DFT results

Q: What does DFT-PBEsol give for trigonal AlInScN3 (No. 156)?
A: The softest optical mode frequency at q = 0 (negative if unstable) is 131.9 cm^-1, the mean clamped-ion dielectric constant is 8.221, the direction-averaged n(0) is 2.867 and the birefringence (n_e − n_o) is -0.007.

Q: What does AM05 give for monoclinic Ni5Pt2IrSi8 (No. 6) (+2.4% (001) biaxial strain)?
A: The D(E) averaged from about 0.4 eV below to about 0.4 eV above E_F is 0.277 states/eV per atom.